Formula & Symmetry & System & Theory & Remark & Substitution energy [eV] \\
\hline
B2 IrAl & Pm-3m & Au substituting for Al, 1 in 16 & r2SCAN & - & 3.26 \\
Zn$_2$NiO$_4$ & No. 74 & substitutional copper impurity at the zinc site ($\mathrm{Cu_{Zn}}$) (6-fold site), 1 of 8 replaced & PBEsol & - & 1.46 \\
TaZrHf$_2$S$_8$ & No. 8 & substitutional arsenic impurity at the sulfur site ($\mathrm{As_{S}}$) (site 6 of 8), 1 of 16 replaced & r²SCAN+rVV10 & - & 1.91 \\
1T-PtSe2 & P-3m1 & Cd substituting for Pt, 1 in 9 & r²SCAN+rVV10 & doubtful: it includes the strain energy of another functional's geometry & 0.79 \\
kesterite copper zinc tin selenide & No. 82 & substitutional antimony impurity at the copper site ($\mathrm{Sb_{Cu}}$) (site 1 of 2), 1 of 8 replaced & vdW-DF3-opt1 & doubtful: it includes the strain energy of another functional's geometry & 2.07 \\
diplatinum silicide & No. 157 & substitutional aluminum impurity at the platinum site ($\mathrm{Al_{Pt}}$) (11-fold site), 1 of 18 replaced & r2SCAN & doubtful: the cell's symmetry or starting geometry may have kept it from a lower structure & 0.15 \\
SrMgNiGa & R3m & La substituting for Sr, 1 in 8 & HSE06 & - & -0.27 \\
In$_6$Ag$_4$Au$_5$ & No. 8 & substitutional germanium impurity at the indium site ($\mathrm{Ge_{In}}$) (site 1 of 6), 1 of 18 replaced & HSE06 & - & 0.56 \\
InSbO$_3$ & No. 160 & substitutional germanium impurity at the antimony site ($\mathrm{Ge_{Sb}}$), 1 of 7 replaced & MACE-MPA-0 (machine-learned potential) & - & 0.45 \\
ordered In$_{0.5}$Al$_{0.5}$P$_{0.75}$Sb$_{0.25}$ & No. 160 & substitutional tin impurity at the antimony site ($\mathrm{Sn_{Sb}}$), 1 of 4 replaced & r²SCAN-L & doubtful: it includes the strain energy of another functional's geometry & 0.47 \\
CaP$_2$N$_4$ & No. 9 & substitutional molybdenum impurity at the phosphorus site ($\mathrm{Mo_{P}}$) (site 2 of 2), 1 of 8 replaced & r²SCAN+D3(BJ) & - & 2.66 \\
D0c AlPt$_3$ & - & substitutional gold impurity at the aluminum site ($\mathrm{Au_{Al}}$), 1 of 8 replaced & PET-MAD-S 1.6 (machine-learned potential) & - & 3.31 \\
Pt$_4$HfSr$_2$Ge$_3$ & No. 21 & substitutional iridium impurity at the platinum site ($\mathrm{Ir_{Pt}}$) (site 1 of 3), 1 of 12 replaced & SevenNet-l3i5 (machine-learned potential) & - & 0.25 \\
Fe3Ge & Fm-3m & Ga substituting for Fe (next to 8 Fe), 1 in 24 & PBEsol & - & 0.39 \\
Ni$_3$PdSr$_2$Ge$_4$ & No. 21 & substitutional arsenic impurity at the germanium site ($\mathrm{As_{Ge}}$) (site 1 of 3), 1 of 12 replaced & HSE06 & - & -0.54 \\
In2AlN2P & Pm & As substituting for P (next to 4 In), 1 in 4 & r²SCAN+SOC & doubtful: it includes the strain energy of another functional's geometry & 0.50 \\
Al$_5$MoTi$_2$ & No. 123 & substitutional zirconium impurity at the titanium site ($\mathrm{Zr_{Ti}}$) (site 2 of 2), 1 of 8 replaced & MACE-MPA-0 (machine-learned potential) & - & 0.20 \\
GaSc$_3$CN & No. 164 & substitutional tungsten impurity at the scandium site ($\mathrm{W_{Sc}}$) (next to 3 C), 1 of 18 replaced & r2SCAN & - & -1.84 \\
ScIBr & P21/m & S substituting for Br, 1 in 8 & LDA & doubtful: it includes the strain energy of another functional's geometry & -0.47 \\
MgAg2GeS4 & I-4 & P substituting for S, 1 in 16 & MS0 & doubtful: it includes the strain energy of another functional's geometry & 1.79 \\
CoRu$_3$NbTi$_3$ & No. 38 & substitutional aluminum impurity at the cobalt site ($\mathrm{Al_{Co}}$), 1 of 4 replaced & r2SCAN & - & 0.16 \\
cubic YbCsBr$_3$ & - & substitutional iodine impurity at the bromine site ($\mathrm{I_{Br}}$), 1 of 24 replaced & HSE06 & - & 0.66 \\
copper germanium sulphide & No. 44 & substitutional selenium impurity at the sulfur site ($\mathrm{Se_{S}}$) (next to 3 Cu and 1 Ge), 1 of 15 replaced & LDA & doubtful: it includes the strain energy of another functional's geometry & 0.60 \\
AgAuF$_6$ & No. 149 & substitutional cadmium impurity at the silver site ($\mathrm{Cd_{Ag}}$), 1 of 6 replaced & HSE06 & - & -1.82 \\